Calculated properties

Mn2Fe9Co5 (P4/mmm), Ni substituting for Co (site 3 of 3), 1 in 10 | BEEF-vdW | density of states N(E) averaged over approximately EF ± 0.4 eV 0.868 states/eV per atom | spin polarization ratio near the Fermi energy -1.08 % | net spin magnetic moment per cell 68.11 μ_B | maximum local spin moment 2.550 μ_B
tetragonal InPt2Np2(100) (P4/mbm, #127), 7.6 Å thick film | PBEsol | density of states N(E) averaged over approximately EF ± 0.2 eV 3.021 states/eV per atom | spin polarization ratio near the Fermi energy 78.30 % | maximum local spin moment 3.981 μ_B
tetragonal barium oxide (P4/nmm, #129) | HSE06+D3 | calculated band-gap energy 4.81 eV [measured: BaO (phase not stated): band gap 3.8 eV (123 to 303 K)]
TiV (P4/nmm) | MACE-MPA-0 (machine-learned potential) | heat of formation 0.04 eV atom⁻¹